crystal & space group & system & functional & remark & result \\
\hline
AsInNi3 & No. 187 & - & r2SCAN & - & K_0 147 GPa \\
In6Li4Se11 & No. 5 & - & r2SCAN+rVV10 & - & K_0 34 GPa \\
C8N8Ni2W & No. 140 & - & HSE06 & - & theoretical electronic band gap 2.5 eV \\
RbMgAlS3 & C2221 & - & r2SCAN+rVV10 & - & net magnetic moment μ 0.0 μ_B/atom \\
CuRbTe & No. 129 & - & r2SCAN+rVV10 & - & ΔH_f -0.6 eV/atom \\
Ac3O4 & No. 162 & (0001) surface & r2SCAN & may be polar & surface energy 0.9 J m⁻² \\
Sr3Ga2Ge4O14 & P321 & - & PBEsol & - & volume per atom 13 Å³/atom \\
HgSe4Tb6 & No. 63 & - & r2SCAN+rVV10 & another defect is cheaper & minimum site-exchange energy of two unlike atoms 3.40 eV \\
Hf2TiGe2 & P4/mbm & - & r2SCAN & - & volume per atom 18 Å³/atom \\
Al2SbAs & R3m & - & r2SCAN+rVV10 & - & ρ 4.02 g/cc; formation energy with respect to competing phases 44 meV/atom; cohesive energy 3.71 eV/atom \\
Au3Be2Cu6Zn4 & No. 139 & - & r2SCAN & - & volume per atom 13 Å³/atom \\
InSe2Tl & No. 15 & - & r2SCAN+rVV10 & - & ΔH_f -0.6 eV/atom \\
Cs2F13K3Mg4 & No. 139 & (100) surface & r2SCAN+rVV10 & - & surface energy 0.6 J m⁻² \\
LiZrNiIn & F-43m & - & r2SCAN & - & net magnetic moment μ 0.0 μ_B/atom \\
GaTi4Se8Cl3 & P3m1 & - & r2SCAN+rVV10 & - & E_exfol 16.8 meV/Å^2; exfoliation energy per unit area without the van der Waals term 5.3 meV/Å^2 \\
Cu2SeSiTe2 & No. 36 & Ni_Cu defect & the study of a defect (r2SCAN, against HSE06's band edges) & - & defect formation energy for a midgap Fermi level, minimized over the allowed atomic chemical potentials 1.01 eV \\